Within RPBE on rescaled r2SCAN geometries, Br bound to the Co vacancy in cobalt monosilicide (space group No. 198) (Br coordination: 7 Si + 6 Co, incl. E_f of the Co vacancy, μ_Br from Br2(g), μ_Co from elemental Co) (remark: not checked against measurements) is found to have a heat of solution without zero-point correction of 7.78 eV and a ΔE_sol (with r2SCAN ZPE correction) of 7.80 eV.
Within PBEsol on r2SCAN geometries, Na at a substitutional site in metallic silver (space group No. 225) (remark: not checked against measurements) is found to have a dissolution energy of Na, referenced to bulk Na of 0.16 eV.
A Rh atom occupying a vanadium lattice site in vanadium(III) nitride (space group No. 187) was studied in r²SCAN (remark: not checked against measurements), where its defect formation energy of dissolved Rh, chemical potentials fixed by bulk Rh and bulk V equals 4.71 eV.
Within RPBE on r2SCAN geometries, a K atom occupying a Si lattice site in titanium disilicide (space group No. 63) (most favorable crystallographically distinct site, rich conditions limited only by the pure elements or spontaneous vacancies, no other intermetallics or compounds included) (remark: not checked against measurements) is found to have a solution energy of K under Ti-rich conditions, relative to bulk K of 4.77 eV and a solution energy of K under Si-rich conditions, relative to bulk K of 5.46 eV.